LAK on r2SCAN geometries run on InGaZnO4 (amorphous, quench rate = 3 K/ps), Ga atom (neighbours O at 1.79, 1.83 and 1.89 Å; H at 1.58 Å; nearest metal Zn at 2.90 Å; 1.58 Å from the defect) at interstitial H (charge -1; as H on metal; nearest metals Ga at 1.6 Å, Zn at 2.0 Å, Ga at 2.7 Å, Ga at 2.8 Å and Zn at 3.0 Å) (remark: such values missed their lab check; a learned potential made the glass; usually not the lowest form at this charge) finished: quadrupole coupling C_Q of ⁷¹Ga = 20.9 MHz, field-gradient asymmetry η = 0.88